Simulation summary

Compound	Space group	Method	Result
Sr₂CaAs₂	No. 164	r²SCAN+rVV10	m_e* (DOS) 0.68 m_0; N_c at 300 K 1.4e+19 per cm³; energy difference between the first and second conduction bands 1.41 eV; hole effective mass 0.42 m_0; hole density-of-states effective mass 0.74 m_0; effective density of states in the valence band at 300 K 1.6e+19 per cm³
CsAcTa₂O₇	No. 123	r²SCAN	conduction-band effective mass 0.57 m_0